Calculated properties

compound	symmetry	functional	remark	energy relative to the Pmmn structure [meV/atom]
rhombohedral CsNa2As	R3m	LDA (VWN)	doubtful: it includes the strain energy of another functional's geometry	33.06